Calculated properties

reaction Mo((CH3)3CN)2(N(CH3)2)2* → Mo((CH3)3CN)2(N(CH3)2)* + N(CH3)2* on Mo(110) by rev-vdW-DF2 (remark: this method puts whole depositions too far uphill) -> reaction energy E$_{rxn}$, non-interacting separate adsorbates -1.05 eV
amorphous SiO$_2$ with 4.1×10¹⁴ OH/cm², reaction Ru(chd)(CO)3 → Ru(chd)(CO)2* + CO (Ru(chd)(CO)3 = tricarbonyl(1,3-cyclohexadiene)ruthenium) at a full inhibitor layer of (dimethylamino)trimethylsilane (bound by SiMe3(NMe2) + H* → SiC3H9* + C2H7N; 2.8 per nm²), less one molecule per cell,, 1.45 nm² of surface per supercell by optB88-vdW//r²SCAN+rVV10 (remark: not checked against measurements; a product has no bond to the surface, and might desorb; one patch of a glass that a learned potential made; the slab has a lower form) -> energy change of reaction from isolated reactants to adsorbed products 0.59 eV, overall reaction energy, separated reactants to separated products 0.86 eV
loss of a C atom from CCHC(C)CHCCHC* to the Ru(10$\bar{1}$1) surface, leaving CHCCHC(C)CHC* + C* by rev-vdW-DF2 (remark: not checked against measurements) -> reaction energy E$_{rxn}$, non-interacting separate adsorbates -0.20 eV
amorphous WO$_3$ with 4.1 OH/nm² (model of the native oxide on W), reaction RuCp2 → C10H9Ru* + H* (by C-H scission; RuCp2 = bis(cyclopentadienyl)ruthenium), 1.46 nm² of surface per supercell by HSE06-D3(BJ)//r²SCAN+rVV10 (remark: not checked against measurements; one patch of a glass that a learned potential made) -> energy change of reaction from isolated reactants to adsorbed products 0.17 eV
loss of a C atom from CCHC(O)CHCC* to the Rh(211) surface, leaving CCHC(O)CHC* + C* by r²SCAN+rVV10//rev-vdW-DF2 (remark: not checked against measurements; the slab's lower magnetic state isn't used) -> reaction energy E$_{rxn}$, non-interacting separate adsorbates -0.64 eV
the reaction SiFCH3* → CH3* + SiF* on Si-terminated CoSi2(111) by RPBE//rev-vdW-DF2 (remark: not checked against measurements) -> reaction energy E$_{rxn}$, non-interacting separate adsorbates 0.07 eV
chlorinated ($\bar{1}$11) facet of m-HfO$_2$ carrying 9.2 Cl per square nanometre, ligand transfer Cl* + BBr3 → Br* + BClBr2, which hands Br to a top Hf atom (originally bonded to 4 O and 3 Cl), periodic surface cell, 1.31 nm² in area by HSE06-D3(BJ)//r²SCAN+rVV10 (remark: not checked against measurements; a far lower form of the product probably exists; includes the strain of a crowded layer) -> overall reaction energy, separated reactants to separated products -0.12 eV, energy change from the separated reactants to the products as adsorbed, desorption not included -0.56 eV, E$_{des}$ of the gaseous product 0.44 eV
amorphous Ta$_2$O$_5$ with 4.7 OH per square nanometre, following O-H* + MoF$_6$ → O-MoF$_5$* + HF, reaction MoF5* + H2 → MoHF4* + HF, 1.27 nm² of surface per supercell by r²SCAN+rVV10 (remark: not checked against measurements; one patch of a glass that a learned potential made; the gaseous product is hardly bound there; the precursor's own reaction is doubtful; the slab has a lower form) -> energy change of reaction from isolated reactants to adsorbed products 1.12 eV
reaction SiHN(CH3)2* → N(CH3)2* + SiH* on Si/Ti-terminated C54-TiSi2(131) (axes a < b < c) by RPBE//rev-vdW-DF2 (remark: not checked against measurements) -> reaction energy E$_{rxn}$, non-interacting separate adsorbates -0.01 eV
the reaction CH3C(C)CH3* → CH3C(C)CH2* + H* on W(110) by RPBE//rev-vdW-DF2 (remark: not checked against measurements) -> reaction energy E$_{rxn}$, non-interacting separate adsorbates -0.53 eV
surface reaction CH$_3$CCH$_2$N(CH$_3$)CH$_3$_ads → N(CH$_3$)$_2$_ads + CH$_3$CCH$_2$_ads at the Ni/Si-terminated (111) surface of NiSi by optB88-vdW//rev-vdW-DF2 (remark: not checked against measurements) -> reaction energy E$_{rxn}$, non-interacting separate adsorbates -1.02 eV
CHCCHC(a) → 2 CHC(a) over Ir(211) by r²SCAN+rVV10//rev-vdW-DF2 (remark: not checked against measurements) -> reaction energy E$_{rxn}$, non-interacting separate adsorbates -1.10 eV